PbGeS2O8 (R-3m) by r²SCAN => hole mass (harmonic mean over directions) 1.649 m_e
hexagonal CoNi7 (P-6m2, hexagonal) by EAM (force field) (remark: without LO-TO splitting) => top optical phonon 310 cm-1